Computed values

crystal  symmetry  case  theory  result
MoBr2F2  #64  -  r²SCAN+U+rVV10  volume 23.3 Å³ per atom
NaSbF6  #225  -  r2SCAN  density 2.98 g/cm³; energy above competing phases 7 meV/atom; cohesive energy 3.84 eV/atom
Y2Ge  #148  -  r2SCAN  formation energy -0.81 eV per atom
Ba2NiO4  #139  -  r2SCAN  formation energy -2.09 eV per atom
Ca2MnAl3  #194  -  r2SCAN  density 2.84 g/cm³; energy above competing phases -24 meV/atom; cohesive energy 3.35 eV/atom; states at Fermi level 0.36 per eV per atom
Dy2MgS4  #55  -  r2SCAN  bulk modulus 79 GPa
La3MnFe2C6  #38  -  r2SCAN  formation energy -0.22 eV per atom
TcO3  #62  -  HSE06  formation energy -1.19 eV per atom
Ag2TaSbO6  R3  -  r²SCAN+rVV10  formation energy -1.67 eV per atom
Ru3O4  #31  -  r2SCAN  formation energy -0.93 eV per atom
LiMgH3 (10-10) surface  #161  -  r2SCAN  surface energy 0.67 J/m²
MoCo  #11  double counting: fixed, bands: r2scan, kelvin: 600  r²SCAN+DMFT at 600 K with a fixed double counting  magnetic ions' share of the states at the poorer edge of the gap by DMFT, taken as 0 if there is no gap or a wide band sets it 0.00 %
VRhGa2  #123  -  r2SCAN  largest atomic moment 1.98 μB; magnetisation 0.00 T; size of the spin polarisation at Fermi level 0.00 %; lead of parallel spins over the best other order -73 meV per magnetic atom
NaGaTe2  #140  -  a fit to the RPA's screening (on r²SCAN's bands)  inverse range of the screening 1.12 Å⁻¹
MnFe(PO4)2  #26  -  r²SCAN+U  magnetic moment 0.00 μB per atom
YAlB4  #191  -  r2SCAN  density 4.36 g/cm³; energy above competing phases 231 meV/atom; cohesive energy 5.73 eV/atom; states at Fermi level 0.20 per eV per atom
Cu4VO4  #11  -  HSE06  magnetic moment 0.00 μB per atom
BaTh2O2N2  #166  -  r2SCAN  bulk modulus 136 GPa
Ag2RhSiSe5  #2  -  r²SCAN+rVV10  formation energy -0.25 eV per atom
Sc2Ge2Te5  #6  -  r²SCAN+rVV10  volume 28.7 Å³ per atom
Ag3CuF6  P21/c  -  HSE06  computed band gap 2.15 eV
Sc6Fe16Si7  #139  -  r2SCAN  density 5.71 g/cm³; energy above competing phases 54 meV/atom; cohesive energy 4.89 eV/atom; states at Fermi level 0.74 per eV per atom
BiP2O6F  P-1  -  r²SCAN+rVV10  formation energy -2.27 eV per atom
TlAgCd2O4  #123  -  r2SCAN  magnetic moment 0.00 μB per atom